DFT results

| Formula | Space group | Case | Functional | Remark | Formation energy from the elements [eV per atom] |
|---|---|---|---|---|---|
| HfTe2 | P-3m1 | 2D sheet, layer count 1 | PET-OMAD-S (machine-learned potential) | doubtful: it includes the strain energy of another functional's geometry | -0.81 |
| Fe3Co10Ni | P3m1 | - | r2SCAN | doubtful: it includes the strain energy of another functional's geometry | 0.05 |